r²SCAN predicts that ScTa3O9 (Pmc21) has a density of 7.53 g/cm³, an energy above competing phases of 29 meV/atom and a cohesive energy of 7.35 eV/atom.
r²SCAN predicts that NiPt3 (R-3m) has a density of 18.56 g/cm³, an energy above competing phases of 27 meV/atom, a cohesive energy of 5.50 eV/atom and a states at Fermi level of 0.91 per eV per atom.
r²SCAN predicts that Ir$_{3}$Sb$_{2}$Te$_{6}$ (No. 148) has a density of 9.55 g/cm³, an energy above competing phases of 78 meV/atom, a cohesive energy of 3.94 eV/atom and a states at Fermi level of 0.85 per eV per atom.
r²SCAN gives La$_{31}$SnO$_{32}$Se$_{8}$S$_{16}$ (No. 8) a density of 5.60 g/cm³, an energy above competing phases of 17 meV/atom and a cohesive energy of 6.30 eV/atom.
r²SCAN predicts that SrLa$_{2}$Cu$_{2}$O$_{7}$ (No. 107) has a density of 6.77 g/cm³, an energy above competing phases of 5 meV/atom and a cohesive energy of 5.51 eV/atom.
HSEsol gives RbCd$_{18}$Zn$_{17}$Se$_{35}$Cl (No. 6) a density of 5.47 g/cm³ and an energy above competing phases of 43 meV/atom.
In experiments on B2O3 (amorphous), the density is 1.8 g/cm³. In experiments on B2O3 (phase not stated), the cohesive energy is 3145.7 kJ/mol (298 K, standard enthalpy of atomisation). r2SCAN+rVV10 predicts that B$_{2}$O$_{3}$ (boron trioxide) (No. 148) has a density of 2.27 g/cm³, an energy above competing phases of 64 meV/atom and a cohesive energy of 6.75 eV/atom.
r²SCAN predicts that SnSbF$_{5}$ (No. 9) has a density of 4.68 g/cm³, an energy above competing phases of 33 meV/atom and a cohesive energy of 3.88 eV/atom.
r²SCAN gives Zr$_{2}$BiN (No. 194) a density of 9.24 g/cm³, an energy above competing phases of 141 meV/atom, a cohesive energy of 5.69 eV/atom and a states at Fermi level of 0.42 per eV per atom.
r2SCAN+rVV10 predicts that Ca$_{7}$Mg$_{2}$Sb$_{2}$Te$_{6}$ (No. 166) has a density of 4.16 g/cm³, an energy above competing phases of 198 meV/atom and a cohesive energy of 3.76 eV/atom.
r2SCAN+rVV10 gives AgCd$_{3}$Te$_{4}$ (No. 121) a density of 5.92 g/cm³, an energy above competing phases of 74 meV/atom, a cohesive energy of 2.48 eV/atom and a states at Fermi level of 0.46 per eV per atom.
r2SCAN+rVV10 predicts that LaAc$_{4}$Mg$_{2}$AlSi$_{2}$N$_{10}$ (No. 11) has a density of 7.54 g/cm³, an energy above competing phases of 43 meV/atom and a cohesive energy of 5.69 eV/atom.
r²SCAN gives BaLuHO$_{2}$ (No. 74) a density of 7.40 g/cm³, an energy above competing phases of 45 meV/atom and a cohesive energy of 5.53 eV/atom.
r²SCAN predicts that Li$_{3}$Mg$_{2}$Ni$_{2}$ (No. 166) has a density of 3.05 g/cm³, a cohesive energy of 2.46 eV/atom and a states at Fermi level of 0.464 per eV per atom.
r2SCANh predicts that Al16BiAg15Te8S24 (P1) (spin polarization neglected) has a density of 4.47 g/cm³.
r²SCAN predicts that HfPt$_{6}$Ag (No. 160) has a density of 19.01 g/cm³, a cohesive energy of 6.00 eV/atom and a states at Fermi level of 0.70 per eV per atom.